With DFT-PBE, we obtain for Ru6Rh7Co [P3m1] (-2% biaxial strain in the (0001) plane) a strain normal to the (0001) plane of 1.255 %. With SevenNet-0 (machine-learned potential), we obtain for Li2NbOsO6 [R3] (+2.4% biaxial strain in the (0001) plane) a volume of 11.0 Å³ per atom.